HISS run on cubic AlAs, vacancy on the Al sublattice (V_Al), total magnetic moment 1 μB for q = -2 and 0 μB for q = -3 (remark: such values missed their lab check) finished: photoluminescence linewidth at 0 K for recombination of a conduction-band electron with the defect in charge state -2 = 0.20 eV, free-to-bound emission linewidth at 0 K (hole capture in charge state -3) = 0.17 eV
r2SCAN run on zincblende GaSb, Cr on the Ga site (Cr_Ga), total magnetic moment 3 μB for q = 0 and 4 μB for q = -1 (remark: may be a broken-symmetry spin state; such values missed their lab check) finished: free-to-bound emission linewidth at 0 K (hole capture in charge state -1) = 0.06 eV
r2SCAN run on wurtzite AlN in P63mc, Mo on Al's site, net spin 1 μB at charge +2 and 2 μB at charge +1 (remark: such values missed their lab check) finished: photoluminescence linewidth at 0 K for recombination of a conduction-band electron with the defect in charge state +2 = 0.56 eV
DD-r2SCAN run on zinc-blende SiGe in F-43m, Ag on Si's site, an ordered alloy, net spin 1 μB at charge 0 and 2 μB at charge -1 (remark: the spin is unsure; such values missed their lab check) finished: photoluminescence linewidth at 0 K for recombination of a conduction-band electron with the defect in charge state 0 = 0.04 eV, free-to-bound emission linewidth at 0 K (hole capture in charge state -1) = 0.07 eV
HISS run on wurtzite GaN, complex formed by P on the N site and a Ga self-interstitial (P_N–Ga_i), total magnetization (μB): 0 for q = +3, 1 for q = +2, metastable minimum for q = +2 (remark: one charge is never the lowest (negative U); such values missed their lab check) finished: photoluminescence linewidth at 0 K for recombination of a conduction-band electron with the defect in charge state +3 = 0.39 eV, free-to-bound emission linewidth at 0 K (hole capture in charge state +2) = 0.45 eV
r2SCAN run on zinc-blende GaP in F-43m, Sb on Ga's site, net spin 1 μB at charge +1 and 0 μB at charge 0 (remark: such values missed their lab check) finished: photoluminescence linewidth at 0 K for recombination of a conduction-band electron with the defect in charge state +1 = 0.11 eV, free-to-bound emission linewidth at 0 K (hole capture in charge state 0) = 0.15 eV
DD-r2SCAN run on α-Al2O3 in R-3c, Sc on the Al site (Sc_Al), total magnetic moment 0 μB for q = 0 and 1 μB for q = -1 (remark: such values missed their lab check) finished: free-to-bound emission linewidth at 0 K (hole capture in charge state -1) = 0.77 eV
DD-r2SCAN run on anatase TiO2 in I41/amd, N on O's site, net spin 1 μB at charge 0 and 0 μB at charge -1 (remark: one charge is never the lowest (negative U); the host also self-traps holes; such values missed their lab check) finished: free-to-bound emission linewidth at 0 K (hole capture in charge state -1) = 0.61 eV
HISS run on monoclinic HfO2, complex formed by La on the Hf site and Cu at an interstitial site (La_Hf–Cu_i), total magnetic moment 1 μB for q = +1 and 0 μB for q = 0 (remark: one vibration describes it poorly; the host also self-traps holes; such values missed their lab check) finished: free-to-bound emission linewidth at 0 K (hole capture in charge state 0) = 0.48 eV
HSE06 run on rutile GeO2 in P42/mnm, Cr on Ge's site, net spin 2 μB at charge 0 and 3 μB at charge -1 (remark: such values missed their lab check) finished: photoluminescence linewidth at 0 K for recombination of a conduction-band electron with the defect in charge state 0 = 0.64 eV
HISS run on Cu2O in Pn-3m, Mg on Cu's site, net spin 0 μB at charge +1 and 1 μB at charge 0 (remark: it has rearranged away from the named sites; such values missed their lab check) finished: photoluminescence linewidth at 0 K for recombination of a conduction-band electron with the defect in charge state +1 = 0.15 eV, free-to-bound emission linewidth at 0 K (hole capture in charge state 0) = 0.19 eV
DD-r2SCAN run on cubic ZnS, Pb on the Zn site (Pb_Zn), total magnetic moment 1 μB for q = +1 and 0 μB for q = 0 (remark: such values missed their lab check) finished: photoluminescence linewidth at 0 K for recombination of a conduction-band electron with the defect in charge state +1 = 0.31 eV, free-to-bound emission linewidth at 0 K (hole capture in charge state 0) = 0.26 eV
HSE06 run on 3C-SiC in F-43m, Au on Si's site, net spin 3 μB at charge 0 and 2 μB at charge -1 (remark: the spin is unsure; such values missed their lab check) finished: free-to-bound emission linewidth at 0 K (hole capture in charge state -1) = 0.30 eV
HISS run on diamond (C), substitutional O impurity (O_C), total magnetic moment 0 μB for q = 0 and 1 μB for q = -1 (remark: the spin is unsure; may be a broken-symmetry spin state; such values missed their lab check) finished: photoluminescence linewidth at 0 K for recombination of a conduction-band electron with the defect in charge state 0 = 0.26 eV, free-to-bound emission linewidth at 0 K (hole capture in charge state -1) = 0.33 eV
HSE06 run on diamond cubic Si, complex formed by a substitutional Ge impurity and N at an interstitial site (Ge_Si–N_i), total magnetization (μB): 1 for q = 0, 0 for q = -1, metastable minimum for q = -1 (remark: such values missed their lab check) finished: free-to-bound emission linewidth at 0 K (hole capture in charge state -1) = 0.15 eV
DD-r2SCAN run on periclase (MgO), vanadium on the Mg site, total magnetic moment 1 μB for q = +2 and 2 μB for q = +1 (remark: such values missed their lab check) finished: photoluminescence linewidth at 0 K for recombination of a conduction-band electron with the defect in charge state +2 = 0.79 eV, free-to-bound emission linewidth at 0 K (hole capture in charge state +1) = 0.73 eV
r2SCAN run on β-Si3N4, complex formed by O on the N site and a vacancy on the N sublattice (O_N–V_N), N sites: CN = 3 to Si, d_avg = 1.73 Å, and CN = 3 to Si, d_avg = 1.74 Å, M = 1 μB (q = -1), 0 μB (q = -2) (remark: such values missed their lab check) finished: free-to-bound emission linewidth at 0 K (hole capture in charge state -2) = 0.55 eV
DD-r2SCAN run on alpha-quartz SiO2, Tc on the Si site (Tc_Si), total magnetic moment 4 μB for q = -1 and 3 μB for q = -2 (remark: such values missed their lab check) finished: free-to-bound emission linewidth at 0 K (hole capture in charge state -2) = 0.57 eV
DD-r2SCAN run on cubic Y2O3 in Ia-3, Mn on Y's site, on the Y site with 6 O neighbours at a mean 2.28 Å, net spin 3 μB at charge +1 and 4 μB at charge 0 (remark: the host also self-traps holes; such values missed their lab check) finished: free-to-bound emission linewidth at 0 K (hole capture in charge state 0) = 0.52 eV
DD-r2SCAN run on bixbyite In2O3, complex formed by N on the O site and a vacancy on the In sublattice (N_O–V_In), In site, CN = 6 (O), d_avg = 2.19 Å, M = 1 μB (q = +1), 2 μB (q = 0), metastable at q = +1 (remark: one charge is never the lowest (negative U); the host also self-traps holes; such values missed their lab check) finished: free-to-bound emission linewidth at 0 K (hole capture in charge state 0) = 0.44 eV
DD-r2SCAN run on HfSiO4 in I41/amd, Ge on Hf's site, net spin 0 μB at charge 0 and 1 μB at charge -1 (remark: one charge is never the lowest (negative U); such values missed their lab check) finished: photoluminescence linewidth at 0 K for recombination of a conduction-band electron with the defect in charge state 0 = 0.70 eV, free-to-bound emission linewidth at 0 K (hole capture in charge state -1) = 0.58 eV
HISS run on cubic ZnSe, Cr on the Zn site (Cr_Zn), total magnetic moment 4 μB for q = 0 and 5 μB for q = -1 (remark: such values missed their lab check) finished: free-to-bound emission linewidth at 0 K (hole capture in charge state -1) = 0.15 eV
DD-r2SCAN run on CuAu-I ordered InGaAs2, Sb on the Ga site (Sb_Ga), total magnetic moment 0 μB for q = +2 and 1 μB for q = +1 (remark: such values missed their lab check) finished: free-to-bound emission linewidth at 0 K (hole capture in charge state +1) = 0.13 eV
HISS run on Hf1 O4 Zr1 in Pc, C on the O site (C_O), on the O sublattice with 2 Hf and 2 Zr neighbours, average bond length 2.19 Å, total magnetization 0 μB for q = +2 and 1 μB for q = +1, in a metastable structure at q = +2 (remark: one charge is never the lowest (negative U); such values missed their lab check) finished: photoluminescence linewidth at 0 K for recombination of a conduction-band electron with the defect in charge state +2 = 0.57 eV
HSE06 run on cassiterite (SnO2), Re atom occupying a Sn lattice site, N↑ − N↓ equivalent to 0 μB at q = +3 and 1 μB at q = +2 (remark: such values missed their lab check) finished: photoluminescence linewidth at 0 K for recombination of a conduction-band electron with the defect in charge state +3 = 0.49 eV
DD-r2SCAN run on antiferrodistortive SrTiO3, Cr on the Ti site (Cr_Ti), total magnetic moment 0 μB for q = +2 and 1 μB for q = +1 (remark: the same atoms are lower as another defect; a lower electronic state was found; depends on the cell's size; may include a distortion of the host itself; such values missed their lab check) finished: photoluminescence linewidth at 0 K for recombination of a conduction-band electron with the defect in charge state +2 = 0.55 eV